Q: What does G0W0 with the Bethe-Salpeter equation (from r2SCAN) give for AgBa2LiO4 (I4/mmm, No. 139)?
A: The lowest zero-momentum exciton energy EX (G0W0/BSE) is 1.70 eV and the binding energy of the lowest-lying singlet exciton with one-shot GW energies is 1.15 eV.

Q: What does G0W0 with the Bethe-Salpeter equation (from r2SCAN) give for AgBa2NaO4 (I4/mmm, No. 139)?
A: The lowest zero-momentum exciton energy EX (G0W0/BSE) is 1.95 eV and the binding energy of the lowest-lying singlet exciton with one-shot GW energies is 1.28 eV.

Q: What does G0W0 with the Bethe-Salpeter equation (from r2SCAN) give for ZnC2PH6Cl (Cmc2_1, No. 36)?
A: The lowest zero-momentum exciton energy EX (G0W0/BSE) is 4.00 eV and the computed binding energy of the exciton associated with the optical gap is 1.00 eV.